Calculated properties

- BiScO4 (#113): r2SCAN mass per unit volume 6.80 g/cc, energy above the convex hull of competing phases 42 meV atom⁻¹, cohesive energy per atom 5.04 eV atom⁻¹
- Hg8Cd7NiO16(130) surface (#12): r2SCAN surface energy 0.49 J/m²